DFT (r2SCAN) predicts that Rb3(CO3)F [R-3c, no. 167] has a mean phonon frequency (Rb) of 84 cm-1, a mean phonon frequency (C) of 968 cm-1, a mean phonon frequency (O) of 437 cm-1 and a mean phonon frequency (F) of 211 cm-1.